Computed values

Q: What does r2SCAN+rVV10 give for Sr2CaBi2Cu2O8 (Ccc2)?
A: The computed band gap including spin-orbit coupling is 0.00 eV.

Q: What does r²SCAN give for TiMnRuIr intermetallic (F-43m, No. 216)?
A: The density of states at the Fermi energy including spin-orbit interaction is 0.82 per eV per atom and the spin-orbit-corrected cohesive energy E_coh is 5.72 eV atom⁻¹.